DFT results

crystal; symmetry; system; method; remark; result; experimental value
Zr₆CO₂; P3̄1m, no. 162; -; vdW-DF3-opt1; -; density of states within about 0.4 eV of the Fermi level 0.858 states/eV per atom; -
Pt₂Ge; P31m, no. 157; substitutional Ga on the Pt site (11-fold site), 1 in 18; DFT-r2SCAN; -; density of states within about 0.4 eV of the Fermi level 0.194 states/eV per atom; -
LaSc2O4; I41/amd; -; optB88-vdW; -; density of states within about 0.4 eV of the Fermi level 0.432 states/eV per atom; -
Pd₆ZnBi; P4/mmm, no. 123; -; TASK; -; density of states within about 0.4 eV of the Fermi level 0.615 states/eV per atom; -
NbWMo₂Se₈; Imm2, no. 44; neutral Se vacancy (site 1 of 4), 24-atom cell; rVV10; doubtful: the average over energy may be far from the value at the Fermi level itself, and can even change the other way; density of states within about 0.4 eV of the Fermi level 0.181 states/eV per atom; -
D022 VPt₃; I4/mmm, no. 139; -; AM05; -; "density of states within about 0.4 eV of the Fermi level 0.987 states/eV per atom; spin polarisation near the Fermi level 16.25 %; largest spin moment on one atom 0.493 μB"; VPt3 (phase not stated): ordered moment = 1 μB (for V, 1.7 K, atomically ordered)
Ti2Ni2Sn; P42/mnm; -; HSE12s; -; density of states within about 0.4 eV of the Fermi level 0.381 states/eV per atom; -
W2TiMoSi4; Pmm2; Cr substituting for W (site 3 of 4), 1 in 8; HSEsol; -; density of states within about 0.4 eV of the Fermi level 0.350 states/eV per atom; -
Sc3PdGa5; P31m; -; DFT-HSE06; -; density of states within about 0.4 eV of the Fermi level 0.208 states/eV per atom; -
PuGa₆; P4/nbm, no. 125; substitutional Al on the Ga site (5-fold site), 1 in 24; DFT-r2SCAN; not the ground state; "density of states within about 0.4 eV of the Fermi level 0.586 states/eV per atom; spin polarisation near the Fermi level 55.43 %; net spin moment of the cell 22.12 μB; largest spin moment on one atom 5.080 μB"; -
ordered Zr₀.₅Ti₁.₅N; Amm2, no. 38; neutral N vacancy (next to 5 Ti and 1 Zr), 24-atom cell; DFT-r2SCAN; -; density of states within about 0.4 eV of the Fermi level 0.578 states/eV per atom; -
V₂MoMn; P4/mmm, no. 123; substitutional Fe on the Mn site, 1 in 8; SOGGA; -; density of states within about 0.4 eV of the Fermi level 0.644 states/eV per atom; -
In₄Ga₃AlSe₈; P4̄2m, no. 111; neutral In vacancy, 32-atom cell; DFT-PBEsol; doubtful: a reported test of magnetic order or of stability may not show what is said of it; density of states within about 0.4 eV of the Fermi level 0.216 states/eV per atom; -
ZrMo₂N₃; P6₃/mcm, no. 193; -; HISS; -; density of states within about 0.4 eV of the Fermi level 0.374 states/eV per atom; -
Ta₄NbMo₂C₇; Cm, no. 8; -; HISS; -; density of states within about 0.4 eV of the Fermi level 0.281 states/eV per atom; -
4H-Ag; P6₃/mmc, no. 194; -; DFT (LDA); -; density of states within about 0.4 eV of the Fermi level 0.283 states/eV per atom; -